Simulation summary

formula & symmetry & theory & shear modulus [GPa] & Young's modulus [GPa] \\
\hline
Hf2MoTl & P4/mmm & DFT (PBEsol) & 55 & 144 \\
Gd$_{2}$NiRu$_{3}$ & P6$_{3}$/mmc, no. 194 & r2SCAN meta-GGA & 42 & 115 \\